| formula | case | functional | remark | NQCC C_Q for Ga-71 [MHz] | asymmetry η_Q of the quadrupole coupling tensor |
|---|---|---|---|---|---|
| low-density amorphous InGaZnO4 (5.53 g/cm³) | Ga atom (neighbours O at 1.79, 1.83, 1.89 and 1.95 Å; nearest metal Zn at 2.82 Å; 3.06 Å from the defect) at an O vacancy (charge +2; the missing O was bonded to 1 In and 2 Ga; nearest metals In at 2.3 Å, Ga at 2.5 Å, Zn at 2.9 Å, Ga at 3.1 Å and Ga at 3.5 Å) | HSE06 on r²SCAN geometries | such values missed their lab check; a learned potential made the glass | -20.9 | 0.46 |